Simulation summary

A15 Ta, (001) surface, 8.5 Å film by PET-OMat-S (machine-learned potential) → surface energy 2.46 J/m2; vs lab value: Ta (bcc, Im-3m): mean surface energy 2.9 J/m² (value for 0 K)
AlNb2C MAX phase by DFT-PBEsol → density of states within about 0.4 eV of the Fermi level 0.384 states/eV per atom
Mg3Al4 (C2/m), Zn substituting for Al (next to 6 Al and 6 Mg), 8.33% Zn by WC (remark: doubtful: the cells may differ in a second way, such as a distortion that only some of them made, so their differences needn't come from the stated change) → density of states within about 0.4 eV of the Fermi level 0.390 states/eV per atom
Pb3SnTe4 (Pm-3m) by DFT-HSE06 → calculated band gap 0.54 eV
Ni2Pd (I4/mmm), (101) surface, 12.9 Å film by DFT-PBE → density of states within about 0.2 eV of the Fermi level 1.673 states/eV per atom, spin polarisation near the Fermi level -77.18 %, largest spin moment on one atom 0.829 μB
hexagonal close-packed La, (0001) surface, 8.9 Å film by rev-vdW-DF2 → density of states within about 0.2 eV of the Fermi level 2.275 states/eV per atom
PtPdTe4O10 (P-1), freestanding sheet, 1 layer by rVV10 → ionization energy 4.28 eV
CdCsI2Br (P4/mmm) by DFT-PBEsol → highest zone-centre vibration of the computed cell 147.0 cm⁻¹
In3GaSe3S (P3m1), neutral Se vacancy (site 2 of 3), 32-atom cell by DFT-HSE06 (remark: doubtful) → calculated widest gap near the Fermi level 0.431 eV
Mo2Nb2S5Se3 (P3m1) by rev-vdW-DF2 → energy of formation -0.96 eV/atom
AlGa2InO6 (R3) by MACE-MPA-0 (machine-learned potential) → elastic constant C44 72.33 GPa, highest zone-centre vibration of the computed cell 644.2 cm⁻¹, energy of mixing from In3AlO6 and Ga3AlO6 in the R3 structure 14.95 meV/atom, Poisson's ratio (Hill average) 0.307, longitudinal speed of sound in a polycrystal 7.014 km/s, transverse speed of sound in a polycrystal 3.704 km/s
Li2HCl (R-3m), (11-20) surface, 11.6 Å film by DFT-PBE (remark: doubtful: it includes the strain energy of another functional's geometry) → surface energy 0.25 J/m2
Pd6Si2Ge (P-6) by PET-OMAD-S (machine-learned potential) → volume 14.2 Å³/atom
BiSbSTe2 (R3m) by optB86b-vdW → calculated smallest direct gap 0.497 eV
Ni2YB2C (I4/mmm), neutral Va_{B} defect, 30-atom cell, from the pure elements by r2SCAN+rVV10 (remark: doubtful: it includes the strain energy of another functional's geometry) → defect formation energy 2.20 eV
cubic spinel In2CdO4, neutral Va_{Cd} defect, 28-atom cell by DFT-r2SCAN → calculated widest gap near the Fermi level 0.824 eV, calculated gap between filled and empty levels 0.339 eV
Al2AgNi (R-3m) by WC → volume 14.3 Å³/atom
Pt2Sn3 (P63/mmc), neutral B interstitial, 30-atom cell, Sn-rich by DFT-PBE (remark: doubtful: it includes the strain energy of another functional's geometry) → defect formation energy 2.77 eV
ordered Ga0.5Al1.5O3 (R3), neutral H_{i} defect, 40-atom cell, from the pure elements by SevenNet-l3i5 (machine-learned potential) → defect formation energy 2.15 eV
ordered W0.75Mo0.25Si2 (Pmmm), neutral Va_{Si} defect (next to 2 Mo, 5 Si and 3 W), 24-atom cell, from the pure elements by PET-OMAD-S (machine-learned potential) → defect formation energy 2.41 eV
CsK3 (P4/mmm) by DFT-PBEsol → lattice constant a 5.330 Å, lattice constant c 10.92 Å, density 1.339 g/cm³, mean distance to the nearest neighbour 4.566 Å, shortest distance between two atoms 4.470 Å
Pb2Mg3As2O2 (I4/mmm), neutral Mg vacancy (4-fold site), 36-atom cell by r2SCAN+rVV10 → calculated widest gap near the Fermi level 0.700 eV, calculated gap between filled and empty levels 0.000 eV
InLiO2 (R-3m) by MACE-MPA-0 (machine-learned potential) → lowest optical phonon at the zone centre (negative if imaginary) 77.04 cm⁻¹
Hf2SSe2Te (P3m1), neutral Se vacancy (site 1 of 2), 24-atom cell, from the pure elements by DFT-PBE (remark: doubtful: it includes the strain energy of another functional's geometry) → defect formation energy 3.62 eV